Calculated properties

According to PBEsol, Al5Cu4Mn in P4/mmm ((100) biaxial strain, ε_∥ = -2.25%, ε_⊥ = 0) has a net spin moment of 0.1 μ_B/atom. According to LAK, strontium manganese trioxide in R-3c (remark: not the ground state) has a net spin moment of 0.6 μ_B/atom. At the GW (G0W0@HSE06) level, Zr3Br2Cl4 in P3m1 shows a calculated E_g of 1.4 eV. At the LDA level, Mo3NbS3Se5 in P3m1 (under 1 GPa pressure) shows a DOS near E_F (about ±0.4 eV) of 0.234 states/eV per atom. At the r²SCAN+rVV10 level, InPt6Ni in P4/mmm shows a DOS near E_F (about ±0.2 eV) of 1.225 states/eV per atom. According to r2SCAN, Nb3In in P4/mmm has an incompressibility of 150 GPa. At the rVV10 level, C18H10F2N2 in P21/c (remark: doubtful) shows an electron effective mass of 2.34 m0. At the PBEsol level, RhLa3S2 in I4/mmm shows an incompressibility of 80 GPa.